Computed values

Ag2RhBr6 (P-31m) was studied in rVV10, where its volume equals 27 A^3/atom. Within PET-MAD-S 1.6 (machine-learned potential), Ga3 In2 P3 S3 (Pmm2, No. 25) is found to have a volume of 23 A^3/atom. Within HSE, NaCl-type RaO is found to have a volume of 23 A^3/atom. Within GGA-PBEsol, Er1 Li1 Ni1 Sn1 (F$\bar{4}$3m, No. 216) is found to have a volume of 17 A^3/atom. Within GGA-PBEsol, Co3 Mo1 Ni4 (I4/mmm, No. 139) is found to have a volume of 11 A^3/atom. Within MACE-MPA-0 (machine-learned potential), B1 Ga1 In2 N1 P3 (P1, No. 1) is found to have a volume of 18 A^3/atom. Within GGA-PBEsol, C2 Hf1 N1 Ti2 (I4mm, No. 107) is found to have a volume of 11 A^3/atom. Within r²SCAN, Ta5Ru (C2/m) is found to have a volume of 17 A^3/atom.